| crystal | system | theory | remark | calculated mean energy of the Ti d level in the gap (above the valence band edge) [eV] | calculated bottom of the Ti d level in the gap (above the valence band edge) [eV] | calculated top of the Ti d level in the gap (above the valence band edge) [eV] | filling of the Ti d level in the gap [%] | share on Ti of the Ti d level in the gap [%] |
|---|---|---|---|---|---|---|---|---|
| 3C-SiC (F-43m) with Ti on 3.12% of the C sites (1.5×10²¹ cm⁻³) | periodic array of neutral dopants, at the undoped r2SCAN lattice, site symmetry 3m, no spin-orbit coupling | TASK on r2SCAN geometries | not checked against measurements | 1.52 | 1.08 | 2.19 | 100 | 45 |